Computed values

At the r2SCAN with a full core hole level, an O atom (neighbours Zn at 2.00 Å (which has 4 O), Zn at 2.01 Å (4 O), In at 2.14 Å (6 O), In at 2.34 Å (6 O)) in a-InGaZnO (In:Ga:Zn = 5:1:6) (pristine structure from quench run 6, 1 eV line broadening, absolute energy scale set by the measured peak of ZnO) (remark: such values missed their lab check; a learned potential made the glass) shows an O K-edge onset energy (σ = 0.25 Mb) of 531.89 eV, an O K-edge XAS centroid (528–548 eV) of 538.16 eV, an O K-edge XAS peak position (1st of 2 peaks) of 533.6 eV and an E_peak (O K-edge XAS, 2nd of 2 peaks) of 537.5 eV.
According to LAK with a full core hole on r2SCAN geometries, an O atom (neighbours Zn at 1.89 Å (which has 4 O), Zn at 1.98 Å (4 O), In at 2.04 Å (5 O)) in a-InGaZnO (In:Ga:Zn = 1:3:2) (pristine structure from quench run 8, 1 eV line broadening, absolute energy scale set by the measured peak of ZnO) (remark: such values missed their lab check; a learned potential made the glass) has an O K-edge onset energy (σ = 0.25 Mb) of 531.13 eV, an O K-edge XAS centroid (528–548 eV) of 538.47 eV, an O K-edge XAS peak position (1st of 3 peaks) of 533.2 eV, an E_peak (O K-edge XAS, 2nd of 3 peaks) of 537.2 eV and an O K-edge photoabsorption peak location (no. 3 of 3) of 540.5 eV.
According to r2SCAN with half a core hole, an O atom (neighbours In at 2.12 Å (which has 5 O), Zn at 2.15 Å (4 O), In at 2.17 Å (6 O), In at 2.29 Å (6 O)) in a-InGaZnO (In:Ga:Zn = 3:1:2) (pristine structure from quench run 6, 1 eV line broadening, absolute energy scale set by the measured peak of ZnO) (remark: such values missed their lab check; a learned potential made the glass) has an O K-edge onset energy (σ = 0.25 Mb) of 531.35 eV, an O K-edge XAS centroid (528–548 eV) of 538.25 eV, an O K-edge XAS peak position (1st of 3 peaks) of 533.2 eV, an E_peak (O K-edge XAS, 2nd of 3 peaks) of 539.1 eV and an O K-edge photoabsorption peak location (no. 3 of 3) of 546.7 eV.
At the LAK with a full core hole on r2SCAN geometries level, an O atom (neighbours In at 2.04 Å (which has 6 O), In at 2.07 Å (5 O), In at 2.18 Å (6 O)) in a-InGaZnO (In:Ga:Zn = 4:1:1) (pristine structure from quench run 6, 1 eV line broadening, absolute energy scale set by the measured peak of ZnO) (remark: such values missed their lab check; a learned potential made the glass) shows an O K-edge onset energy (σ = 0.25 Mb) of 531.23 eV, an O K-edge XAS centroid (528–548 eV) of 537.77 eV, an O K-edge XAS peak position (1st of 2 peaks) of 533.2 eV and an E_peak (O K-edge XAS, 2nd of 2 peaks) of 539.7 eV.
According to r2SCAN with half a core hole, an O atom (neighbours Ga at 1.83 Å (which has 4 O), Ga at 1.89 Å (4 O), Ga at 2.14 Å (5 O); 1.45 Å from the defect) at an O vacancy (charge +2; the missing O was bonded to 1 In and 2 Ga; nearest metals Ga at 1.7 Å, Ga at 2.3 Å, In at 2.5 Å, Ga at 3.0 Å and Ga at 3.2 Å) in amorphous indium gallium oxide with an atomic In:Ga ratio of 1:5 (spectrum broadened by 1 eV, photon energies calibrated using the experimental ZnO peak) (remark: such values missed their lab check; a learned potential made the glass) has an O K-edge onset energy (σ = 0.25 Mb) of 532.28 eV, an O K-edge XAS centroid (528–548 eV) of 539.01 eV, an O K-edge XAS peak position (1st of 3 peaks) of 534.3 eV, an E_peak (O K-edge XAS, 2nd of 3 peaks) of 539.8 eV and an O K-edge photoabsorption peak location (no. 3 of 3) of 546.2 eV.
According to r2SCAN with half a core hole, an O atom (neighbours Zn at 1.90 Å (which has 4 O), In at 2.08 Å (5 O), In at 2.10 Å (6 O)) in amorphous In-Ga-Zn oxide (In:Ga:Zn = 3:2:1) (defect-free, quenched sample 6, 1 eV broadening, energy scale calibrated to ZnO's measured peak) (remark: such values missed their lab check; a learned potential made the glass) has an O K-edge onset energy (σ = 0.25 Mb) of 530.89 eV, an O K-edge XAS centroid (528–548 eV) of 538.64 eV, an O K-edge XAS peak position (1st of 3 peaks) of 532.7 eV, an E_peak (O K-edge XAS, 2nd of 3 peaks) of 536.9 eV and an O K-edge photoabsorption peak location (no. 3 of 3) of 540.0 eV.
At the r2SCAN with half a core hole level, an O atom (neighbours Ga at 1.88 Å (which has 4 O), Zn at 1.98 Å (4 O), In at 2.11 Å (5 O)) in a-InGaZnO4 model prepared by cooling at 270 K/ps (pristine structure from quench run 7, 1 eV line broadening, absolute energy scale set by the measured peak of ZnO) (remark: such values missed their lab check; a learned potential made the glass) shows an O K-edge onset energy (σ = 0.25 Mb) of 531.56 eV, an O K-edge XAS centroid (528–548 eV) of 538.70 eV, an O K-edge XAS peak position (1st of 3 peaks) of 533.0 eV, an E_peak (O K-edge XAS, 2nd of 3 peaks) of 536.3 eV and an O K-edge photoabsorption peak location (no. 3 of 3) of 538.2 eV.
According to LAK with a full core hole on r2SCAN geometries, an O atom (of a hydroxyl; neighbours Zn at 2.20 Å (which has 5 O), In at 2.25 Å (6 O), In at 2.32 Å (5 O), In at 2.46 Å (6 O); H at 0.975 Å; 0.98 Å from the defect) at interstitial H (charge +1; as a hydroxyl; nearest metals Zn at 2.6 Å, In at 2.6 Å, In at 2.7 Å, In at 2.7 Å and In at 2.8 Å) in a-InGaZnO (In:Ga:Zn = 5:1:3) (spectrum broadened by 1 eV, photon energies calibrated using the experimental ZnO peak) (remark: such values missed their lab check; a learned potential made the glass) has an O K-edge onset energy (σ = 0.25 Mb) of 533.50 eV, an O K-edge XAS centroid (528–548 eV) of 539.30 eV, an O K-edge XAS peak position (1st of 2 peaks) of 536.3 eV and an E_peak (O K-edge XAS, 2nd of 2 peaks) of 539.3 eV.
According to r2SCAN with half a core hole, an O atom (neighbours Ga at 1.82 Å (which has 4 O), Ga at 1.84 Å (4 O), Ga at 1.99 Å (5 O)) in amorphous Ga-Zn oxide (Ga:Zn = 2:1) (defect-free, quenched sample 3, 1 eV broadening, energy scale calibrated to ZnO's measured peak) (remark: such values missed their lab check; a learned potential made the glass) has an O K-edge onset energy (σ = 0.25 Mb) of 533.11 eV, an O K-edge XAS centroid (528–548 eV) of 539.44 eV, an O K-edge XAS peak position (1st of 2 peaks) of 536.6 eV and an E_peak (O K-edge XAS, 2nd of 2 peaks) of 541.8 eV.
At the r2SCAN with a full core hole level, an O atom (neighbours Ga at 1.87 Å (which has 4 O), Ga at 1.88 Å (4 O), Ga at 1.97 Å (4 O)) in amorphous indium gallium oxide with an atomic In:Ga ratio of 1:2 (pristine structure from quench run 8, 1 eV line broadening, absolute energy scale set by the measured peak of ZnO) (remark: such values missed their lab check; a learned potential made the glass) shows an O K-edge onset energy (σ = 0.25 Mb) of 533.09 eV, an O K-edge XAS centroid (528–548 eV) of 538.53 eV, an O K-edge XAS peak position (1st of 2 peaks) of 534.9 eV and an E_peak (O K-edge XAS, 2nd of 2 peaks) of 546.4 eV.
At the r2SCAN with a full core hole level, an O atom (neighbours In at 2.12 Å (which has 6 O), In at 2.18 Å (6 O), In at 2.27 Å (6 O), In at 2.45 Å (6 O)) in amorphous indium zinc oxide with an atomic In:Zn ratio of 1:1 (pristine structure from quench run 5, 1 eV line broadening, absolute energy scale set by the measured peak of ZnO) (remark: such values missed their lab check; a learned potential made the glass) shows an O K-edge onset energy (σ = 0.25 Mb) of 531.34 eV, an O K-edge XAS centroid (528–548 eV) of 537.97 eV, an O K-edge XAS peak position (1st of 2 peaks) of 533.1 eV and an E_peak (O K-edge XAS, 2nd of 2 peaks) of 539.8 eV.
At the r2SCAN with half a core hole level, an O atom (neighbours Zn at 1.96 Å (which has 4 O), Zn at 2.01 Å (4 O), Zn at 2.06 Å (4 O), Zn at 2.08 Å (5 O)) in amorphous In-Zn oxide (In:Zn = 1:5) (defect-free, quenched sample 3, 1 eV broadening, energy scale calibrated to ZnO's measured peak) (remark: such values missed their lab check; a learned potential made the glass) shows an O K-edge onset energy (σ = 0.25 Mb) of 531.59 eV, an O K-edge XAS centroid (528–548 eV) of 538.53 eV, an O K-edge XAS peak position (1st of 3 peaks) of 533.9 eV, an E_peak (O K-edge XAS, 2nd of 3 peaks) of 536.1 eV and an O K-edge photoabsorption peak location (no. 3 of 3) of 541.6 eV.
At the LAK with a full core hole on r2SCAN geometries level, an O atom (neighbours Ga at 1.82 Å (which has 4 O), Zn at 1.90 Å (4 O), In at 2.10 Å (6 O)) in a-InGaZnO (In:Ga:Zn = 1:1:2) (pristine structure from quench run 7, 1 eV line broadening, absolute energy scale set by the measured peak of ZnO) (remark: such values missed their lab check; a learned potential made the glass) shows an O K-edge onset energy (σ = 0.25 Mb) of 531.98 eV, an O K-edge XAS centroid (528–548 eV) of 538.50 eV, an O K-edge XAS peak position (1st of 2 peaks) of 534.2 eV and an E_peak (O K-edge XAS, 2nd of 2 peaks) of 539.6 eV.
According to r2SCAN with a full core hole, an O atom (neighbours Zn at 1.91 Å (which has 4 O), Zn at 1.91 Å (4 O), Zn at 1.95 Å (4 O)) in amorphous gallium zinc oxide with an atomic Ga:Zn ratio of 1:2 (pristine structure from quench run 4, 1 eV line broadening, absolute energy scale set by the measured peak of ZnO) (remark: such values missed their lab check; a learned potential made the glass) has an O K-edge onset energy (σ = 0.25 Mb) of 531.69 eV, an O K-edge XAS centroid (528–548 eV) of 538.41 eV, an O K-edge XAS peak position (1st of 4 peaks) of 533.9 eV, an E_peak (O K-edge XAS, 2nd of 4 peaks) of 536.4 eV, an O K-edge photoabsorption peak location (no. 3 of 4) of 540.7 eV and an O K-edge XAS peak position (4th of 4 peaks) of 544.7 eV.
According to LAK with a full core hole on r2SCAN geometries, an O atom (neighbours Ga at 1.83 Å (which has 4 O), Ga at 1.88 Å (4 O), Ga at 2.11 Å (5 O)) in amorphous gallium zinc oxide with an atomic Ga:Zn ratio of 1:1 (pristine structure from quench run 7, 1 eV line broadening, absolute energy scale set by the measured peak of ZnO) (remark: such values missed their lab check; a learned potential made the glass) has an O K-edge onset energy (σ = 0.25 Mb) of 532.43 eV, an O K-edge XAS centroid (528–548 eV) of 538.57 eV, an O K-edge XAS peak position (1st of 3 peaks) of 534.0 eV, an E_peak (O K-edge XAS, 2nd of 3 peaks) of 535.7 eV and an O K-edge photoabsorption peak location (no. 3 of 3) of 540.0 eV.
According to LAK with a full core hole on r2SCAN geometries, an O atom (neighbours Zn at 2.00 Å (which has 4 O), Zn at 2.03 Å (5 O), In at 2.13 Å (5 O), In at 2.19 Å (5 O)) in amorphous indium zinc oxide with an atomic In:Zn ratio of 1:2 (pristine structure from quench run 3, 1 eV line broadening, absolute energy scale set by the measured peak of ZnO) (remark: such values missed their lab check; a learned potential made the glass) has an O K-edge onset energy (σ = 0.25 Mb) of 531.47 eV, an O K-edge XAS centroid (528–548 eV) of 538.66 eV, an O K-edge XAS peak position (1st of 4 peaks) of 533.3 eV, an E_peak (O K-edge XAS, 2nd of 4 peaks) of 539.0 eV, an O K-edge photoabsorption peak location (no. 3 of 4) of 543.4 eV and an O K-edge XAS peak position (4th of 4 peaks) of 545.9 eV.
According to LAK with a full core hole on r2SCAN geometries, an O atom (neighbours Zn at 1.94 Å (which has 4 O), Zn at 1.96 Å (4 O), In at 2.09 Å (6 O), In at 2.29 Å (5 O)) in amorphous In-Ga-Zn oxide (In:Ga:Zn = 3:1:1) (defect-free, quenched sample 6, 1 eV broadening, energy scale calibrated to ZnO's measured peak) (remark: such values missed their lab check; a learned potential made the glass) has an O K-edge onset energy (σ = 0.25 Mb) of 531.71 eV, an O K-edge XAS centroid (528–548 eV) of 538.55 eV, an O K-edge XAS peak position (1st of 4 peaks) of 534.1 eV, an E_peak (O K-edge XAS, 2nd of 4 peaks) of 537.8 eV, an O K-edge photoabsorption peak location (no. 3 of 4) of 542.4 eV and an O K-edge XAS peak position (4th of 4 peaks) of 545.0 eV.
At the LAK with a full core hole on r2SCAN geometries level, the mean spectrum of 8 random O atoms in amorphous indium zinc oxide with an atomic In:Zn ratio of 2:1 (pristine structure from quench run 6, 1 eV line broadening, absolute energy scale set by the measured peak of ZnO) (remark: such values missed their lab check; a learned potential made the glass) shows an O K-edge onset energy (σ = 0.25 Mb) of 531.64 eV, an O K-edge XAS centroid (528–548 eV) of 538.29 eV, an O K-edge XAS peak position (1st of 2 peaks) of 533.5 eV and an E_peak (O K-edge XAS, 2nd of 2 peaks) of 537.4 eV.
According to r2SCAN with a full core hole, an O atom (of a hydroxyl; neighbours Ga at 1.92 Å (which has 4 O), Ga at 2.17 Å (5 O), In at 2.37 Å (6 O); H at 0.994 Å; 0.99 Å from the defect) at interstitial H (charge +1; as a hydroxyl; nearest metals Ga at 2.2 Å, Ga at 2.5 Å, In at 2.7 Å, In at 2.8 Å and Ga at 2.8 Å) in amorphous indium gallium oxide with an atomic In:Ga ratio of 2:1 (spectrum broadened by 1 eV, photon energies calibrated using the experimental ZnO peak) (remark: such values missed their lab check; a learned potential made the glass) has an O K-edge onset energy (σ = 0.25 Mb) of 533.97 eV, an O K-edge XAS centroid (528–548 eV) of 539.49 eV, an O K-edge XAS peak position (1st of 2 peaks) of 537.2 eV and an E_peak (O K-edge XAS, 2nd of 2 peaks) of 539.4 eV.
According to r2SCAN with half a core hole, an O atom (neighbours Ga at 1.86 Å (which has 4 O), Ga at 1.89 Å (4 O), In at 2.17 Å (7 O); 3.36 Å from the defect) at an O vacancy (charge +2; the missing O was bonded to 1 Ga and 2 Zn; nearest metals Zn at 2.3 Å, Zn at 2.4 Å, Zn at 2.9 Å, Ga at 3.0 Å and Ga at 3.1 Å) in a-InGaZnO (In:Ga:Zn = 1:3:6) (spectrum broadened by 1 eV, photon energies calibrated using the experimental ZnO peak) (remark: such values missed their lab check; a learned potential made the glass; includes a lasting rearrangement of the glass) has an O K-edge onset energy (σ = 0.25 Mb) of 532.77 eV, an O K-edge XAS centroid (528–548 eV) of 538.81 eV, an O K-edge XAS peak position (1st of 3 peaks) of 535.4 eV, an E_peak (O K-edge XAS, 2nd of 3 peaks) of 538.9 eV and an O K-edge photoabsorption peak location (no. 3 of 3) of 545.6 eV.
At the r2SCAN with a full core hole level, an O atom (neighbours Ga at 1.86 Å (which has 4 O), Ga at 1.87 Å (4 O), Ga at 1.90 Å (4 O)) in amorphous Ga2O3 (defect-free, quenched sample 7, 1 eV broadening, energy scale calibrated to ZnO's measured peak) (remark: such values missed their lab check; a learned potential made the glass) shows an O K-edge onset energy (σ = 0.25 Mb) of 533.32 eV, an O K-edge XAS centroid (528–548 eV) of 538.84 eV, an O K-edge XAS peak position (1st of 3 peaks) of 534.9 eV, an E_peak (O K-edge XAS, 2nd of 3 peaks) of 537.1 eV and an O K-edge photoabsorption peak location (no. 3 of 3) of 546.7 eV.
At the r2SCAN with half a core hole level, an O atom (neighbours Ga at 1.91 Å (which has 4 O), In at 2.25 Å (5 O), In at 2.26 Å (5 O), In at 2.53 Å (6 O); 3.18 Å from the defect) at an O vacancy (charge +2; the missing O was bonded to 2 In and 2 Ga; nearest metals Ga at 2.3 Å, In at 2.3 Å, Ga at 2.4 Å, In at 2.6 Å and Ga at 3.4 Å) in amorphous indium gallium oxide with an atomic In:Ga ratio of 3:1 (spectrum broadened by 1 eV, photon energies calibrated using the experimental ZnO peak) (remark: such values missed their lab check; a learned potential made the glass; includes a lasting rearrangement of the glass) shows an O K-edge onset energy (σ = 0.25 Mb) of 531.65 eV, an O K-edge XAS centroid (528–548 eV) of 537.96 eV, an O K-edge XAS peak position (1st of 2 peaks) of 533.7 eV and an E_peak (O K-edge XAS, 2nd of 2 peaks) of 537.9 eV.
At the r2SCAN with half a core hole level, the mean spectrum of 8 random O atoms in amorphous In-Ga-Zn oxide (In:Ga:Zn = 1:2:1) (defect-free, quenched sample 7, 1 eV broadening, energy scale calibrated to ZnO's measured peak) (remark: such values missed their lab check; a learned potential made the glass) shows an O K-edge onset energy (σ = 0.25 Mb) of 532.30 eV, an O K-edge XAS centroid (528–548 eV) of 539.02 eV and an energy position E_max of the only O K-edge XAS maximum of 537.8 eV.
According to LAK with a full core hole on r2SCAN geometries, an O atom (neighbours In at 2.08 Å (which has 6 O), In at 2.22 Å (6 O), Zn at 2.25 Å (5 O), In at 2.27 Å (6 O)) in amorphous indium zinc oxide with an atomic In:Zn ratio of 5:1 (pristine structure from quench run 2, 1 eV line broadening, absolute energy scale set by the measured peak of ZnO) (remark: such values missed their lab check; a learned potential made the glass) has an O K-edge onset energy (σ = 0.25 Mb) of 531.02 eV, an O K-edge XAS centroid (528–548 eV) of 538.29 eV, an O K-edge XAS peak position (1st of 5 peaks) of 532.8 eV, an E_peak (O K-edge XAS, 2nd of 5 peaks) of 535.6 eV, an O K-edge photoabsorption peak location (no. 3 of 5) of 537.9 eV and an O K-edge XAS peak position (4th of 5 peaks) of 540.5 eV.